Computed values

According to PET-OMAD-S (machine-learned potential), ZrMo$_2$N [P4/nmm] has a mean atomic volume of 13.7 Å3/atom. At the r²SCAN level, In4Se5S [Pm] shows an orientationally averaged effective hole mass (harmonic average) of 0.655 m0. At the PBEsol level, W$_2$TiSi$_2$C$_5$ [R3m] (under uniaxial strain of +3% in the [0001] direction) shows a frequency of the lowest Γ-point optical mode (negative values denote imaginary frequencies) of 45.07 1/cm. According to rVV10, GaScSeTe2 [R-3m] has a frequency of the lowest Γ-point optical mode (negative values denote imaginary frequencies) of -37.64 1/cm. According to LDA, CaMgAu$_2$ [P4/mmm] (remark: without LO-TO splitting) has a highest Γ-point phonon frequency of 255 1/cm. At the DD-RSH-CAM+SOC level, Zn$_4$SnSiO$_8$ [I$\bar{4}$] shows a calculated E$_g$ of 5.46 eV. At the OFR2 level, CsRb$_2$ReO$_4$ [I$\bar{4}$] shows a calculated E$_g$ of 2.09 eV. At the TPSS level, La2Ti4Pd3Rh [Amm2] (remark: doubtful: it includes the strain energy of another functional's geometry) shows a ΔE$_{mix}$ vs. I4/mmm LaTi$_2$Rh$_2$ and I4/mmm LaTi$_2$Pd$_2$ of -10.77 meV/atom.